r2SCAN meta-GGA run on Al3Fe4Si (I4/mmm) finished: Wulff-averaged surface energy = 1.71 J m⁻², proportion of the equilibrium particle surface occupied by the dominant facet type = 69 %, equilibrium morphology flatness = 1.19, elongation of the crystal's equilibrium form = 1, equilibrium morphology sphericity = 0.92, 5 nm particle formation energy = -0.025 eV/atom